According to rev-vdW-DF2, CH<sub>3</sub> adsorbed on Mo(110) with a precoverage of 1.8 CH<sub>2</sub>CHCHCH<sub>2</sub> nm⁻² (1.12 nm² of surface per periodic cell) (remark: this method missed its lab check on clean surfaces; the layer has a lower arrangement that the search missed) has an adsorption energy ΔE<sub>ads</sub> (exothermic negative) of -2.62 eV and a ΔΔE_ads vs. clean surface (positive = weaker binding) of 0.06 eV.